{"compound": "Hf0.5Zr0.5O2:Ge (Pca2₁, Ge on 6.25% of cation sites)", "system": "(001) film at -3% biaxial strain, one quasi-random Hf15Zr15Ge2O64 cell", "method": "r2SCAN+rVV10", "remark": "not checked against measurements", "lattice parameter a [Å]": 5.119, "b lattice parameter [Å]": 4.867, "c [Å]": 5.162}
{"compound": "reaction [Cu(H2O)4]⁺ + CH3S⁻ ⇌ [Cu(CH3S)(H2O)2] + 2 H2O in aqueous solution", "system": "ligand, in any protonation state: methanethiolate", "method": "ωB97M-V/SMD//B3LYP-D4 with 12 explicit outer waters", "remark": "this method missed its lab check; the method's mean absolute error on like measurements is 1.8 log units; a structure keeps a stray imaginary mode", "log10 of the complex formation constant at 25 °C": 10.8, "standard Gibbs free energy of reaction at 25 °C [kJ/mol]": -61.8}
{"compound": "loss of a C atom from CCCCC* to the Rh(211) surface, leaving CCCC* + C*", "method": "harmonic transition-state theory on rev-vdW-DF2", "remark": "this method missed its lab check on barriers", "log₁₀ of the forward rate constant kf (s⁻¹) at 200 °C": 2.1, "log₁₀ of the forward rate constant kf (s⁻¹) at 300 °C": 4.1, "log₁₀ of the forward rate constant kf (s⁻¹) at 400 °C": 5.5, "base-10 logarithm of the per-site reverse rate constant in s⁻¹ at 300 °C and unit coverages": -5.4}
{"compound": "hexagonal La2O3", "space_group": "P-3m1", "system": "vacancy of La, net spin 1 μB at charge 0 and 0 μB at charge -1, in a metastable form at charge -1", "method": "HSE06", "remark": "the same atoms are lower as another defect; such barriers missed their lab check, and real ones can be far lower", "classical electron trapping barrier from configuration-coordinate potential energy curves, defect charge 0 before capture [eV]": 1.15}